{"compound": "amorphous In-Ga-Zn oxide (In:Ga:Zn = 5:1:6)", "system": "O atom (bonded to 2 In, 1 Ga and 1 Zn; 3.99 Å from the defect) at interstitial H (charge -1; as H on metal; nearest metals In at 2.1 Å, In at 2.2 Å, In at 2.2 Å, In at 2.9 Å and Zn at 2.9 Å)", "method": "DFT-r2SCAN", "remark": "such values missed their lab check; a learned potential made the glass; usually not the lowest form at this charge", "quadrupole coupling C_Q of ¹⁷O [MHz]": -2.41, "field-gradient asymmetry η": 0.61}
{"compound": "Mo(110) (clean surface)", "system": "surface Mo atom (bonded to H and 10 Mo; level with the adsorbate-free surface's top heavy atom) beside reacted AlHMe2 (split into CH3Al (on Mo), H (on Mo) and CH3 (on Mo)), coverage 0.89 per nm²", "method": "r2SCAN ΔSCF on r2SCAN+rVV10 geometries", "remark": "its lab check passed, but had no case like this; other products may be lower", "core-level Mo 3d5/2 binding energy (from the Fermi level, calibrated to one measured line) [eV]": 227.75, "core-level Mo 3d5/2 binding-energy shift (relative to the substrate's own line) [eV]": -0.14, "initial-state part of the Mo 3d5/2 shift (relative to the substrate's own line) [eV]": -0.01, "final-state (screening) part of the Mo 3d5/2 shift (relative to the substrate's own line) [eV]": -0.13}
{"compound": "surface-hydroxylated (0001) α-Al2O3 (areal density of bridging OH = 15.3 nm⁻²)", "system": "Ta atom (bonded to 5 Cl, and to O of the surface) of intact adsorbed TaCl5, coverage 0.73 per nm²", "method": "HSE06 ΔSCF on r2SCAN+rVV10 geometries", "remark": "not checked against measurements; a bond of the surface opens; less sure, as electrons probably drifted into a level that the hole pulls down; less sure for a transition metal in a compound", "core-level Ta 4f7/2 binding-energy shift (relative to Ta bonded to 5 Cl in gaseous TaCl5) [eV]": -2.39}
{"compound": "gaseous P4", "system": "name: tetraphosphorus", "method": "B2GP-PLYP-D3(BJ)//ωB97X-D3(BJ)", "vertical ionization energy [eV]": 9.63}
{"compound": "reaction of adsorbed SiH4 with adsorbed Cl to form adsorbed SiH3 and adsorbed HCl on the Si-terminated (10-12) facet of TaSi2", "method": "RPBE//rev-vdW-DF2", "remark": "only an estimate, as no saddle converged", "activation barrier from the separately adsorbed reactants [eV]": 1.56}
{"compound": "amorphous In-Zn oxide (In:Zn = 1:3)", "system": "Zn atom (bonded to 4 O; 2.45 Å from the defect) at an O vacancy holding one H (charge -1; as H on metal; the missing O was bonded to 1 In and 3 Zn; nearest metals Zn at 1.5 Å, Zn at 1.7 Å, Zn at 1.8 Å, Zn at 2.6 Å and Zn at 2.9 Å)", "method": "HSE06 on r2SCAN geometries", "remark": "such values missed their lab check; a learned potential made the glass; metals trap two of the electrons, and in HSE06 such forms are almost never as stable as charge +1", "quadrupole coupling C_Q of ⁶⁷Zn [MHz]": 10.6}
{"compound": "the gas-phase reaction BCl2(NiPr2) → BCl2 + NiPr2", "method": "a collision-limit estimate on r2SCAN-D4//PBE0-D3(BJ)", "remark": "not checked against measurements", "log10 of an upper bound on the high-pressure rate constant in s⁻¹ (200 °C)": -30.8, "log10 of an upper bound on the high-pressure rate constant in s⁻¹ (300 °C)": -21.9, "log10 of an upper bound on the high-pressure rate constant in s⁻¹ (400 °C)": -15.6}
{"compound": "an adlayer of chd on Ir(111)", "system": "1.61 nm² cell, chd: 1,3-cyclohexadiene", "method": "rev-vdW-DF2", "remark": "not checked against measurements; a forced packing, past saturation", "mean adsorption energy per adsorbate (negative if bound) (3.1 per nm²) [eV]": -1.69, "mean adsorption energy per adsorbate (negative if bound) (5.0 per nm²) [eV]": -0.39}
{"compound": "single Mo adatom on the Ru(0001) surface alloy with 25 at.% Ni in the outermost layer", "method": "DFT-PBEsol", "remark": "the same calculation in r2SCAN+rVV10 missed its lab check on metal adatoms; the added element's arrangement is assumed", "adsorption energy from the free atom (negative if bound) [eV]": -6.128}
{"compound": "Ti3B4", "space_group": "Immm", "system": "r2SCAN structure, axes a < b < c", "method": "PBEsol + Boltzmann transport with a constant mean free path", "remark": "the same calculation in r2SCAN missed its lab check; so anisotropic that a polycrystal's value can lie far from the mean", "ordinary weak-field Hall coefficient at 295 K (negative if electron-like) (field along a) [×10⁻¹⁰ m³/C]": 2.79, "ordinary weak-field Hall coefficient at 295 K (negative if electron-like) (field along b) [×10⁻¹⁰ m³/C]": 0.890, "ordinary weak-field Hall coefficient at 295 K (negative if electron-like) (field along c) [×10⁻¹⁰ m³/C]": -0.343, "ordinary weak-field Hall coefficient at 295 K (negative if electron-like) (averaged over directions) [×10⁻¹⁰ m³/C]": 1.11}
{"compound": "(CH3)3CNH2(ads) → (CH3)3CNH(ads) + H(ads) on Si-terminated tetragonal MoSi2(112)", "method": "rev-vdW-DF2", "N-H distance in the transition state (breaking bond) [Å]": 1.54, "magnitude of the transition state's imaginary frequency (rigid slab) [cm-1]": 1047, "net Bader charge on the adsorbate in the transition state [e]": -0.65, "zero-point correction to the forward barrier [eV]": -0.22}
{"compound": "polar orthorhombic (space group No. 29) ZrO2 co-substituted with Y (6.25% of cation sites) and Ce (3.12% of cation sites) plus compensating O-site vacancies (1.56% of O sites)", "system": "stress-free, one quasi-random Zr29Y2CeO63 cell, uniform polarization reversal with oxygen crossing the cation planes, through Pbcm", "method": "DFT (LDA)", "remark": "not checked against measurements", "switching barrier [meV per formula unit]": 136.7, "energy of the reversed state relative to the start, with the dopants left in place [meV per formula unit]": 13.4, "spontaneous polarization (half the charge switched along c) [μC/cm²]": 68.6}
{"compound": "W(110) (clean surface)", "system": "N atom (bonded to 2 C and Si, and to W of the surface; one of 2 alike) of intact adsorbed SiMe2(NMe2)2, coverage 0.88 per nm²", "method": "PBEsol ΔSCF on r2SCAN+rVV10 geometries", "remark": "not checked against measurements; at best metastable, as a reacted form is lower", "core-level N 1s binding-energy shift (relative to N bonded to 2 C and Si in gaseous SiMe2(NMe2)2, after adding the adsorbate-free surface's work function) [eV]": 1.08}
{"compound": "α-cristobalite SiO2(101) with 4.9 single silanols per nm²", "system": "band of the bend of SH bonded to Hf (mixed with the torsion of OH bonded to Si; one mode per cell) at the reacting site after the step O-HfCl3* + H2S → O-HfCl2(SH)* + HCl (earlier: HfCl4 binds at O-H and loses Cl as HCl), 1.6 nm² cell", "method": "r2SCAN+rVV10", "remark": "not checked against measurements; the product may have lower forms", "infrared intensity (per cell, field normal to the surface) [km/mol]": 0.1}
{"compound": "clean (100) surface of silicon with p(2×2) ordering of buckled dimers", "system": "S atom (in FS; bonded to F, and to Si of the surface) of reacted SF4 (split into FS (on Si) and 3 × F (on Si)), coverage 0.85 per nm²", "method": "r2SCAN on r2SCAN+rVV10 geometries", "remark": "other products may be lower; less sure, as electrons probably drifted into a level that the hole pulls down", "Bader charge of S (with the core hole, counting its charge) [e]": 0.12, "adsorbate's gain of Bader electrons with the core hole (which overstates the charge transfer)": 0.53}
{"compound": "CaF2", "space_group": "Fm-3m", "system": "vacancy of Ca next to interstitial H, charge -1", "method": "DFT-r2SCAN", "Bader charge of F (mean over 2 atoms 3.8 Å from the defect's centre) [e]": -0.85, "Bader charge of F (mean over 2 atoms 3.9 Å from the defect's centre) [e]": -0.85, "Bader charge of Ca (one atom 4.6 Å from the defect's centre) [e]": 1.69}